With DFT (PBEsol), we obtain for ordered GeS0.375Se0.5Te0.125 (space group P4/mmm, No. 123) an E_form of -0.2 eV per atom. Calculations on Sc2Co9Ga (space group P4/mmm, No. 123) with BEEF-vdW yield an E_form of -0.1 eV per atom. Calculations on KHCl2 (space group R-3m, No. 166) with RPA@r2SCAN yield an E_form of -1.4 eV per atom. With DFT-LDA, we obtain for KInO2 (space group R-3m, No. 166) an E_form of -1.6 eV per atom. With DFT (PBEsol), we obtain for Mg2ZnS2Te (space group Cmc2_1, No. 36) an E_form of -1.0 eV per atom. Calculations on CuGa4AlTe8 (space group P-42m) with DFT (r2SCAN) yield an E_form of -0.4 eV per atom. With DFT-LDA, we obtain for AsS2 (space group C2, No. 5) (remark: doubtful: it includes the strain energy of another functional's geometry) an E_form of -0.2 eV per atom. With DFT (r2SCAN), we obtain for ordered Mg0.5Hg0.5SnTe2 (space group P2/m, No. 10) an E_form of -0.4 eV per atom. Calculations on Ba2Mg4CoPt (space group Amm2, No. 38) (Amm2 order with 44% unlike pairs) with DFT (r2SCAN) yield an E_form of -0.2 eV per atom. With DFT (r2SCAN), we obtain for Zr2Nb2Cr6CoNi (space group P2/m) an E_form of 0.1 eV per atom. With SOGGA11, we obtain for Zn4Pd6SnPb (space group C2/m, No. 12) (remark: doubtful: it includes the strain energy of another functional's geometry) an E_form of -0.4 eV per atom. Calculations on Ag5Cu3 (space group I4mm, No. 107) with PET-OMAD-S (machine-learned potential) yield an E_form of 0.1 eV per atom. Calculations on RuCuP (space group F-43m) with RPA@r2SCAN yield an E_form of -0.2 eV per atom. With MACE-MPA-0 (machine-learned potential), we obtain for LaScAl2O6 (space group Imm2) an E_form of -3.4 eV per atom. With MACE-MPA-0 (machine-learned potential), we obtain for Ca3ZnO (space group Pm-3m, No. 221) an E_form of -1.3 eV per atom. Calculations on TaW2Ti4Mo2 (space group C2/m, No. 12) with hybrid DFT (HSE06) (remark: doubtful: it includes the strain energy of another functional's geometry) yield an E_form of 0.0 eV per atom.